First-principles data

Compound; Symmetry; Method; Result
lutetium zirconium oxide (Lu2Zr2O7); C2/m; r2SCAN; "n-type DOS effective mass 0.51 m_e; effective density of states in the conduction band at room temperature 9e+18 cm^-3; energy offset of the second conduction band from the first 0.61 eV; hole effective mass 3.1 m_e; density of states effective mass of holes 3.4 m_e; valence band effective density of states Nv at room temperature 1.6e+20 cm^-3"
CsKPtF6; P-31c; r2SCAN; "n-type DOS effective mass 30 m_e; effective density of states in the conduction band at room temperature 4.1e+21 cm^-3; energy offset of the second conduction band from the first 0.00 eV; density of states effective mass of holes 49 m_e; valence band effective density of states Nv at room temperature 8.5e+21 cm^-3; VB1–VB2 splitting 0.00 eV"
C6H4B2Cl6N2Se; C2/c; r²SCAN+rVV10; "n-type DOS effective mass 12 m_e; effective density of states in the conduction band at room temperature 9.8e+20 cm^-3; energy offset of the second conduction band from the first 0.00 eV; hole effective mass 7.4 m_e; density of states effective mass of holes 7.2 m_e; valence band effective density of states Nv at room temperature 4.9e+20 cm^-3"
SrPH; R3m; r2SCAN; "n-type DOS effective mass 1.0 m_e; effective density of states in the conduction band at room temperature 2.7e+19 cm^-3; energy offset of the second conduction band from the first 3.23 eV; hole effective mass 0.52 m_e; density of states effective mass of holes 0.80 m_e; valence band effective density of states Nv at room temperature 1.8e+19 cm^-3"
lithium thallium iridium chloride (LiTl2IrCl6); P-3m1; r²SCAN+rVV10; "n-type DOS effective mass 2.7 m_e; effective density of states in the conduction band at room temperature 1.1e+20 cm^-3; energy offset of the second conduction band from the first 0.47 eV; hole effective mass 2.4 m_e; density of states effective mass of holes 6.4 m_e; valence band effective density of states Nv at room temperature 4.1e+20 cm^-3"
Zn2NiSeO6; C2/c; r²SCAN+U; "n-type DOS effective mass 0.21 m_e; effective density of states in the conduction band at room temperature 2.4e+18 cm^-3; energy difference from the first conduction band to the next with the same spin 1.73 eV; energy of the opposite-spin conduction band minimum above the CBM 0.07 eV; hole effective mass 2.8 m_e; density of states effective mass of holes 2.5 m_e"
sodium gallium protactinium bromide (NaGa2PaBr8); P2/m; r²SCAN+rVV10; "n-type DOS effective mass 28 m_e; effective density of states in the conduction band at room temperature 3.7e+21 cm^-3; energy offset of the second conduction band from the first 0.18 eV; hole effective mass 2.0 m_e; effective mass of holes within the layers 2.3 m_e; density of states effective mass of holes 2.0 m_e"
lead ruthenium chloride (PbRuCl6); C2/m; r²SCAN+rVV10; "n-type DOS effective mass 15 m_e; effective density of states in the conduction band at room temperature 1.5e+21 cm^-3; energy difference from the first conduction band to the next with the same spin 0.00 eV; hole effective mass 15 m_e; density of states effective mass of holes 14 m_e; valence band effective density of states Nv at room temperature 1.3e+21 cm^-3"
SrTiN2; P4/nmm; r2SCAN; "n-type DOS effective mass 1.1 m_e; effective density of states in the conduction band at room temperature 2.8e+19 cm^-3; energy offset of the second conduction band from the first 1.65 eV; hole effective mass 0.60 m_e; density of states effective mass of holes 1.7 m_e; valence band effective density of states Nv at room temperature 5.8e+19 cm^-3"
manganese thorium iodide (MnThI6); P-31m; r²SCAN+U+rVV10; "n-type DOS effective mass 4.4 m_e; effective density of states in the conduction band at room temperature 2.3e+20 cm^-3; energy difference from the first conduction band to the next with the same spin 0.53 eV; hole effective mass 1.6 m_e; density of states effective mass of holes 2.3 m_e; valence band effective density of states Nv at room temperature 8.5e+19 cm^-3"
EuMoO4Cl; P-1; r2SCAN; "n-type DOS effective mass 13 m_e; effective density of states in the conduction band at room temperature 1.1e+21 cm^-3; energy difference from the first conduction band to the next with the same spin 0.00 eV; energy of the opposite-spin conduction band minimum above the CBM 3.07 eV; hole effective mass 3.7 m_e; density of states effective mass of holes 5.5 m_e"
C2H6ClN3OS; P21/c; r²SCAN+rVV10; "n-type DOS effective mass 7.7 m_e; effective density of states in the conduction band at room temperature 5.3e+20 cm^-3; energy offset of the second conduction band from the first 0.00 eV; hole effective mass 3.1 m_e; density of states effective mass of holes 4.8 m_e; valence band effective density of states Nv at room temperature 2.6e+20 cm^-3"